Simulation summary

Zr4Fe2N (Fd-3m) by r²SCAN -> V/N 16.4 Å³ per atom
monoclinic wolframite ScNbO4 by r2SCAN+rVV10 -> V/N 11.5 Å³ per atom
Tl2TiO3 (Pnma) by r²SCAN -> V/N 19.3 Å³ per atom
NiTi2O5 (Cmcm) by r²SCAN -> V/N 11.2 Å³ per atom